Computed values

## gas-phase protolysis WHCp2F + HF → WCp2F2 + H2
ωB97X-D3(BJ) results
W–H bond distance (reacting bond, first reactant): 1.69 Å
W-H Mayer BO (reacting bond, reactant 1): 0.87
first reactant's Hirshfeld charge on tungsten: 0.32 e
R_H–F (reacting bond in reactant 2): 0.93 Å
Mayer bond index for the H-F bond that reacts in the second reactant: 0.97